DFT results

## cubic aluminum (Fm-3m), stretched along [111] with all other stress components relaxed to a constant 2 GPa hydrostatic tension, stress and strain in excess of their hydrostatic values
r2SCAN meta-GGA results
true tensile stress (at 15% tensile strain): 9.65 GPa